Simulation summary

Calculations on a surface Hf atom (bonded to 6 O, and to Br of the adsorbate; 1.5 Å below the adsorbate-free surface's top heavy atom) beside the adsorbed product of the step O-HfBr3* + H2O → O-HfBr2(OH)* + HBr (earlier: HfBr4 binds at O-H and loses Br as HBr) on hydroxylated monoclinic HfO2(-111), with 2.3 terminal OH and 2.3 bridging OH per nm² (coverage 0.76 per nm²) with PBEsol ΔSCF on r2SCAN+rVV10 geometries (remark: its lab check passed, but had no case like this; the product may have lower forms; less sure for a transition metal in a compound) yield a Hf 4f7/2 relative binding energy (substrate line set to zero) of 0.47 eV. With r2SCAN ΔSCF on r2SCAN+rVV10 geometries, we obtain for a Hf atom (bonded to 4 Cl, and to F of the surface) of intact adsorbed HfCl4 on non-crystalline SiO2 carrying 4.1 fluorine atoms per nm² of surface (coverage 0.69 per nm²) (remark: not checked against measurements; one small patch, and a learned potential made the glass; the surface is metastable, as it has a lower form; less sure for a transition metal in a compound) a Hf 4f7/2 XPS peak shift in binding energy, referenced to Hf with 4 bonded Cl neighbours in HfCl4 vapour of -0.63 eV, an initial-state term of ΔE_B(Hf 4f7/2) relative to Hf attached to 4 Cl in HfCl4 gas of 0.06 eV and a final-state relaxation contribution to the Hf 4f7/2 chemical shift from hafnium bonded to 4 chlorine atoms in the free HfCl4 molecule of -0.69 eV.